Calculated properties

formula	space group	case	method	remark	result
ordered Rb0.5K0.5CO	No. 63	-	PBEsol	doubtful	orientationally averaged effective hole mass (harmonic average) 2.470 m_0
YScTaNbO8	P2	-	r2SCAN	-	V/N 12 Å^3/atom
6H-Ba3SrTa2O9	-	at 9 GPa	HSE06	-	calculated band gap 5.7 eV
BaSrRhGe	No. 160	biaxially strained by -3% in the (0001) plane, cell otherwise fixed	optB88-vdW	doubtful	mean magnitude of the group velocity on the Fermi surface 2.535 10⁵ m/s